formula	space group	system	functional	remark	result
corundum (Al2O3)	-	complex of Ca replacing Al and Ge replacing Al, charge +2, spin 1, about C1 symmetry, nucleus: Ca with 6 O at 2.07 to 2.35 Å, part of the defect, 4.13 Å from the atom with the most spin	PBEsol on HSE06 geometries	-	quadrupole coupling constant e²qQ/h of ⁴³Ca 4.04 MHz; atomic spin population (Voronoi partitioning) 0.031 electrons
m-HfO2	-	complex of Ca replacing Hf and N replacing O, charge +2, spin 1/2, on the O site with 3 Hf at a mean 2.08 Å, about C1 symmetry, nucleus: Ca with 6 O at 2.11 to 2.32 Å and 1 N at 2.49 Å, part of the defect, 2.49 Å from the atom with the most spin	DD-PBE0 on HSE06 geometries	-	quadrupole coupling constant e²qQ/h of ⁴³Ca -6.49 MHz; atomic spin population (Voronoi partitioning) 0.001 electrons
wurtzite AlN	-	complex of Ca replacing Al and Ti replacing Al, charge +1, spin 1/2, about C1 symmetry, nucleus: Ca with 5 N at 2.16 to 2.84 Å, part of the defect, 2.21 Å from the atom with the most spin	DD-PBE0 on HSE06 geometries	-	quadrupole coupling constant e²qQ/h of ⁴³Ca 3.26 MHz; atomic spin population (Voronoi partitioning) 0.048 electrons
m-ZrO2	-	complex of Ca replacing Zr and an interstitial H atom, charge 0, spin 1/2, about C1 symmetry, nucleus: Ca with 1 H at 2.21 Å and 7 O at 2.22 to 2.50 Å, part of the defect, 2.5 Å from the atom with the most spin	DD-PBE0 on HSE06 geometries	this charge is never the stable one	quadrupole coupling constant e²qQ/h of ⁴³Ca -1.53 MHz; atomic spin population (Voronoi partitioning) 0.006 electrons
wurtzite GaN	P6_3mc	complex of Be replacing Ga and Ca replacing Ga, charge -1, spin 1/2, about C1 symmetry, nucleus: Ca with 4 N at 2.20 to 2.25 Å, part of the defect, 2.25 Å from the atom with the most spin	PBEsol on HSE06 geometries	-	quadrupole coupling constant e²qQ/h of ⁴³Ca -1.82 MHz; atomic spin population (Voronoi partitioning) 0.042 electrons
4H-SiC	P63mc	Ca on Si's site, 4H polytype, charge +1, spin 3/2, on the quasi-cubic site of Si, about Cs symmetry, nucleus: Ca with 5 C at 2.24 to 2.98 Å, part of the defect, 2.25 Å from the atom with the most spin	HSE06	a state with opposed spins is lower; the ground state is unsure	quadrupole coupling constant e²qQ/h of ⁴³Ca -0.68 MHz; electric field gradient asymmetry parameter 0.60; atomic spin population (Voronoi partitioning) 0.216 electrons; PAW-sphere s spin population of the atom -0.014 electrons; p contribution to the site's PAW-sphere spin magnetisation 0.040 electrons; d contribution to the site's PAW-sphere spin magnetisation 0.177 electrons